- porous organosilicate glass (SiCOH) with two methyl groups to three Si (modelled as Si27C18O45H54), reaction Si-CH3 + H2O → Si-OH + CH4 of one molecule with one Si-CH3 bond, at one 1.84 Å bond picked as typical, with the attacked Si bonded to 3 O and 1 C, and the leaving C to 3 H and 1 Si at angles of 110°, 111° and 111° to the bond: r²SCAN+rVV10 (remark: this method missed its lab check on reaction energies; the glass is a bond-switching model) Gibbs energy of reaction Δ$_r$G (25 °C, by-product as a free gas, all partial pressures 1 bar) -1.10 eV, Gibbs energy of reaction Δ$_r$G (400 °C, by-product as a free gas, all partial pressures 1 bar) -1.06 eV, Gibbs energy of reaction Δ$_r$G (900 °C, by-product as a free gas, all partial pressures 1 bar) -0.99 eV
- gaseous SeI3⁻, singlet, anion of: selenium triiodide: ωB97X-D3(BJ) zero-point energy correction 0.046 eV
- monoclinic HfO2 (space group P21/c), Pd on Hf's site, net spin 0 μB at charge -2 and 1 μB at charge -3: DD-r²SCAN (remark: the host also self-traps holes; such values missed their lab check) vertical emission energy for recombination of a valence band hole with the defect in charge state -3 3.34 eV, vertical hole photoionization energy of the defect in charge state -2 6.10 eV
- Pd$_2$Si (20$\bar{2}$1) surface (space group P$\bar{6}$2m), outer planes as cut: Si/Pd/Pd/Pd at depths of 0.0/0.1/0.7/1.4 Å: rev-vdW-DF2 (remark: not checked against measurements; the surface reconstructs far from this termination) electron work function 4.89 eV [observed: Pd2Si (P-62m): work function = 5.1 eV]